{"compound": "the aqueous cleavage of the Si-F bond of Si(OSiH3)3-F (a cluster model of fluorinated SiO2) by acid hydrolysis with H3O⁺", "system": "3 further explicit waters, etchant at 1 mol/L, associative path", "method": "LC-ωPBE-D3(BJ)/SMD//B3LYP-D4", "remark": "this method missed its lab check; probably too high, as the hydronium must stay beside the bond", "Gibbs energy barrier at 25 °C (largest rise from the reactants or any minimum reached first) [kJ/mol]": 107.2, "log10 of the Eyring rate per bond in s⁻¹ (25 °C, 1 mol/L of etchant)": -6.0}
{"compound": "Cl-terminated Si(001)-2×1 (except at the reaction site)", "system": "reaction Si3H8(g) → Si2H5* + SiH3* (dissociative adsorption) at the two atoms of one dimer (bare Si and bare Si), A_cell = 2.36 nm²", "method": "r2SCAN+rVV10", "Si-Si distance at the transition state (a bond that the reaction forms, shorter of two) [Å]": 2.84, "Si-Si distance at the transition state (a bond that the reaction forms, longer of two) [Å]": 3.20, "Si-Si distance at the transition state (a bond that the reaction breaks) [Å]": 2.48}
{"compound": "isolated system of one neutral potassium atom and one neutral selenium atom", "system": "lowest state found, E(AB) − E(A) − E(B)", "method": "scalar-relativistic CCSD(T)", "remark": "not checked against measurements", "interaction energy (0.9 Å apart) [eV]": 180.7, "interaction energy (1 Å apart) [eV]": 120.7, "interaction energy (1.1 Å apart) [eV]": 79.73, "interaction energy (1.2 Å apart) [eV]": 52.74, "interaction energy (1.3 Å apart) [eV]": 35.29, "interaction energy (1.4 Å apart) [eV]": 24.04}
{"compound": "SiHF3* → SiHF2* + F* on Ru(0001)", "method": "r2SCAN+rVV10//rev-vdW-DF2", "remark": "the same calculation in rev-vdW-DF2 missed its lab check; the path may rise further; it probably has a faster way to split; only an estimate, as no saddle converged", "activation barrier from the adsorbed reactant [eV]": 0.56, "energy of the transition state relative to the gas-phase reactant [eV]": 0.23}
{"compound": "gaseous Sc(cyclo[C(CH2)CHCHCHCH])(MeCp)2", "method": "ωB97X-D3(BJ)", "dipole moment [D]": 1.67}
{"compound": "the gas-phase dissociative ionization e⁻ + CH2NH2 → NH2CH⁺ + H + 2 e⁻", "system": "parent molecule: aminomethyl radical", "method": "CCSD(T)//ωB97X-D3(BJ)", "remark": "not checked against measurements", "thermochemical threshold energy at 0 K [eV]": 11.28}
{"compound": "bare a-Al2O3", "system": "reaction Al* + 3 Hacac(g) → Al vacancy holding 3 H + Al(acac)3(g) at a top Al atom (originally bonded to 3 O), 1.11 nm² slab cell", "method": "r2SCAN+rVV10", "remark": "this method missed its lab check on which materials etch; one patch of a glass that a learned potential made", "overall reaction energy per atom removed [eV]": -3.95}
{"compound": "dissociation step *CHC → *CH + *C on the Si-terminated (110) facet of Mo5Si3", "method": "RPBE//rev-vdW-DF2", "remark": "not checked against measurements", "reaction energy (each species adsorbed separately) [eV]": 0.32}
{"compound": "C", "space_group": "Fd-3m", "system": "interstitial C next to interstitial C, in its lowest form at each charge", "method": "HSE06", "remark": "a charge isn't stable at this strain", "change in formation energy at -2% biaxial strain in the (001) plane in the most favourable orientation (charge +1, Fermi level at the valence band top) [meV]": 1833, "change in formation energy at +2% biaxial strain in the (001) plane in the most favourable orientation (charge +1, Fermi level at the valence band top) [meV]": -1730}
{"compound": "[Fe(NO3)(H2O)5]⁺ in aqueous solution", "system": "octahedral, quintet, ligand bound by 1 O; ligand, in any protonation state: nitrate", "method": "B3LYP-D4/C-PCM with no outer waters", "bond length from Fe to the ligand's O [Å]": 2.176, "shortest bond length from Fe to water [Å]": 2.137, "longest bond length from Fe to water [Å]": 2.154}
{"compound": "N,N'-dimethyl-2,4-pentanediimine (enamine) adsorbed on α-cristobalite SiO2(101) with 4.9 single silanols per nm²", "system": "not dissociated, surface concentration 0.61E14 cm-2", "method": "ωB97M-V//r2SCAN+rVV10", "remark": "the same calculation in r2SCAN+rVV10 missed its lab check; at best metastable, as a reacted form is lower in r2SCAN+rVV10", "adsorption energy (negative if bound) [eV]": -1.15}
{"compound": "electron attachment to an isolated SiH(NCO) molecule with dissociation into neutral SiH and the NCO⁻ anion", "method": "ωB97M-V//ωB97X-D3(BJ)", "remark": "not checked against measurements", "thermochemical threshold energy at 0 K [eV]": 1.27}
{"compound": "the gas-phase reaction Al(N(CH3)2)2Cp → Al(CH3NCH2)Cp + HN(CH3)2", "method": "r2SCAN+rVV10//PBE0-D3(BJ)", "remark": "not checked against measurements", "reaction enthalpy at 298 K [kJ/mol]": 243.5}
{"compound": "the gas-phase silylation SiCl4 + SiHCl3 → Si2Cl6 + HCl", "method": "ωB97X-D3(BJ)", "Si-Cl distance (reacting bond in the first reactant) [Å]": 2.02, "Si-Cl Mayer bond order (reacting bond in the first reactant)": 1.25, "Hirshfeld charge on the Si in the first reactant [e]": 0.34, "H-Si distance (reacting bond in the second reactant) [Å]": 1.47, "H-Si Mayer bond order (reacting bond in the second reactant)": 0.94}
{"compound": "tantalum heminitride", "space_group": "P-3m1", "system": "DFT-r2SCAN optimised crystal structure", "method": "GGA-PBEsol", "product ρλ of resistivity and mean free path (constant mean free path, along a) [×10⁻¹⁶ Ω m²]": 11.7, "product ρλ of resistivity and mean free path (constant mean free path, along c) [×10⁻¹⁶ Ω m²]": 7.55, "product ρλ of resistivity and mean free path (constant mean free path, from the conductivity's mean over directions) [×10⁻¹⁶ Ω m²]": 9.87}
{"compound": "aq. reaction forming SiF(OH)(NH2)2 plus SiH3(NHSiH3) from HF plus Si(OH)(NH2)2(N(SiH3)2)", "system": "non-ionized species at 1 mol·L⁻¹ in pure water, solvent not modeled explicitly", "method": "r2SCAN-D4/SMD//B3LYP-D4", "remark": "checked against only a few measurements; the continuum hydrates HF too weakly", "Gibbs energy of reaction at 25 °C [kJ/mol]": -87.3}
{"compound": "a free-standing (011) film of 8 cation layers cut from polar orthorhombic (Pca21) HfO2", "system": "polar axis c, at -1.5% biaxial strain, with 1 × (OH⁻ added on the positive face and H⁺ added on the negative face) per 36 Å² cell", "method": "r2SCAN on r2SCAN+rVV10 geometries", "remark": "not checked against measurements", "surface energy (mean of both faces, relative to the equally strained crystal and free H2O at 0 K) [J/m2]": 1.22, "energy relative to the bulk monoclinic (P21/c) phase without strain and free H2O at 0 K [meV per cation]": 430.4, "energy of the equally strained crystal that it was cut from relative to the bulk monoclinic (P21/c) phase without strain [meV per cation]": 87.2}
{"compound": "monoclinic zirconium(IV) oxide", "system": "Rh_{Zr}, M_tot = 2 μ_B at q = +1, M_tot = 1 μ_B at q = 0", "method": "DD-r2SCAN", "mass-weighted displacement ΔQ between the charge states (+1/0) [amu^½ Å]": 2.07, "largest displacement of an atom between the charge states (+1/0) [Å]": 0.18}
{"compound": "the aqueous cleavage of the Si-O bond of Si(OH)2F-OSiH3 (a cluster model of SiO2) by OH⁻ with N(CH3)4⁺", "system": "3 further explicit waters, etchant at 1 mol/L, its parts already together, associative path", "method": "ωB97M-V/SMD//B3LYP-D4", "remark": "this method missed its lab check", "electronic energy of the reactant complex relative to the separated reactants [kJ/mol]": -108.5, "electronic energy of the first transition state relative to the separated reactants (Si-O forms and 2 H transfers) [kJ/mol]": -54.8, "electronic energy of the intermediate relative to the separated reactants (adduct) [kJ/mol]": -120.1, "electronic energy of the second transition state relative to the separated reactants (Si-O breaks) [kJ/mol]": -71.2, "electronic energy of the product complex relative to the separated reactants [kJ/mol]": -105.2}
{"compound": "H migration toward the interior of Al3Sc at its Al/Sc-terminated (111) facet", "system": "H coverage 10.3 nm⁻² (9 per cell), least strongly bound atom, lowest-energy adsorption site → lowest-energy subsurface site (depth ≤ 2.15 Å), others stay on the surface", "method": "rev-vdW-DF2", "remark": "not checked against measurements; the saddle leads to a state with another adatom moved", "overall barrier (without zero-point energy) [eV]": 0.64, "zero-point correction to the barrier [eV]": 0.01, "rate prefactor (300 °C) [s⁻¹]": 7.9e+12}
{"compound": "*BH3 → *BH2 + *H on (CH3)3CN*-precovered Mo(110), 2.9 (CH3)3CN* nm⁻²", "system": "slab cell with a surface area of 1.75 nm²", "method": "RPBE//rev-vdW-DF2", "remark": "the barrier may be too high, as the path starts above the reactants' lowest state; the clean surface's cell may differ in width", "energy of the transition state less that on the clean surface, both relative to the gas [eV]": 0.34}
{"compound": "polar orthorhombic ZrO2 with Ti substituting for 6.25% of the cations", "system": "uniform cation-plane-crossing switching path through Pbcm (oxygen crosses), (001) film, ε_biax = -1%, one quasirandom Zr30Ti2O64 cell", "method": "r²SCAN", "remark": "the same calculation in r2SCAN+rVV10 missed its lab check; real films switch at far lower fields", "intrinsic coercive field from the path's steepest slope (forward) [MV/cm]": 13.5, "intrinsic coercive field from the path's steepest slope (backward) [MV/cm]": 13.5}
{"compound": "CHCHCC* dissociation to CCHCC* + H* on the CoAl(110) surface exposing both Al and Co", "method": "optB88-vdW//rev-vdW-DF2", "remark": "not checked against measurements", "reaction energy (each species adsorbed separately) [eV]": -0.07}
{"compound": "cation-deficient wurtzite Zn0.67Mg0.33O with 4.17% of cation sites vacant to compensate In on 8.33% of cation sites", "system": "fully relaxed, single Zn26Mg16In4O48 SQS", "method": "r2SCAN+rVV10", "effective coordination number of Zn": 3.9, "mean bond length of Zn [Å]": 1.970, "effective coordination number of Mg": 4.1, "mean bond length of Mg [Å]": 1.976, "effective coordination number of In": 4.3, "mean bond length of In [Å]": 2.091}
{"compound": "Chevrel-phase YMo6Se8", "system": "DFT-r2SCAN optimised crystal structure", "method": "LAK + Boltzmann transport with a constant mean free path", "remark": "not checked against measurements", "transverse orbital magnetoresistance Δρ/ρ (averaged over three axes, with field times mean free path at 100 T nm) [%]": 1.6, "transverse orbital magnetoresistance Δρ/ρ (averaged over three axes, with field times mean free path at 1000 T nm) [%]": 41, "longitudinal orbital magnetoresistance Δρ/ρ (averaged over three axes, with field times mean free path at 100 T nm) [%]": 0.73, "longitudinal orbital magnetoresistance Δρ/ρ (averaged over three axes, with field times mean free path at 1000 T nm) [%]": 27}
{"compound": "As-doped Si (Fd-3m, 9.2×10²⁰ cm⁻³, 1.85 at.% substitutional As)", "system": "periodically repeated neutral dopants, lattice constants fixed at the undoped r2SCAN values, no SOC", "method": "HSE06 on r2SCAN geometries", "remark": "not checked against measurements", "Fermi level above the conduction band edge (undoped host with as many electrons in rigid bands) [eV]": 0.267, "density of states at the Fermi level (undoped host with as many electrons in rigid bands) [per eV per cm³]": 6.2e+21}
{"compound": "polar orthorhombic (Pca21) Hf0.5Zr0.5O2", "system": "(101) film at -2% biaxial strain, one quasi-random Hf16Zr16O64 cell", "method": "r²SCAN", "remark": "not checked against measurements", "computed band gap [eV]": 4.61}
{"compound": "coincidence interface of tetragonal MoSi2(110) with N-terminated WC-type TaN(0001)", "system": "near-coincidence 4:9 cell, rotated through 0.1°, TaN layer under 2.8% and 2.5% in-plane strain", "method": "r²SCAN", "remark": "this method missed its lab check; an idealized interface; the parted face is only metastable", "work of separation (each face keeping its interfacial atoms) [J/m²]": 3.42}
{"compound": "gas-phase ligand-exchange reaction WCl6 + Al(CH3)3 → W(CH3)Cl5 + Al(CH3)2Cl", "method": "ωB97X-D3(BJ)", "activation entropy at 298 K and 1 bar (from separated reactants, singlet path) [J/(mol K)]": -186.9, "zero-point contribution to the activation enthalpy (from separated reactants, singlet path) [kJ/mol]": 10.1}
{"compound": "process SiOF(OH)(g) + e⁻ → SiF(OH)(g) + O⁺(g) + 2e⁻", "method": "CCSD(T)//ωB97X-D3(BJ)", "remark": "not checked against measurements", "thermochemical threshold energy at 0 K [eV]": 18.98}
{"compound": "amorphous InGaZnO4 (cooled at 270 K/ps)", "system": "O atom (of a hydroxyl; neighbours In at 2.16 Å (which has 6 O), In at 2.25 Å (6 O), Zn at 2.26 Å (5 O), Zn at 2.45 Å (5 O); H at 0.969 Å; 0.97 Å from the defect) at interstitial H (charge +1; as a hydroxyl; nearest metals In at 2.5 Å, Zn at 2.5 Å, Zn at 2.7 Å, Zn at 2.7 Å and In at 2.7 Å)", "method": "HSE06 on r2SCAN geometries", "remark": "such values missed their lab check; a learned potential made the glass", "quadrupole coupling C_Q of ¹⁷O [MHz]": -5.96, "field-gradient asymmetry η": 0.35}
{"compound": "isolated system of one neutral magnesium atom and one neutral argon atom", "system": "lowest electronic state found, head-on collision, vs. center-of-mass energy", "method": "scalar-relativistic CCSD(T)", "remark": "not checked against measurements", "distance of closest approach (at 1 eV) [Å]": 2.309, "distance of closest approach (at 3 eV) [Å]": 1.884, "distance of closest approach (at 10 eV) [Å]": 1.527, "distance of closest approach (at 30 eV) [Å]": 1.233, "distance of closest approach (at 100 eV) [Å]": 0.884, "distance of closest approach (at 300 eV) [Å]": 0.620}